When an O atom (bonded to 1 In and 2 Ga at 1.79 to 2.21 Å) in amorphous InGaZnO4 of low density (5.24 g/cm³) (defect-free, quenched sample 2) is calculated with r2SCAN with semicore states (remark: such values missed their lab check; a learned potential made the glass; the sign means little, as η is near 1), the quadrupole coupling C_Q of ¹⁷O is 4.29 MHz.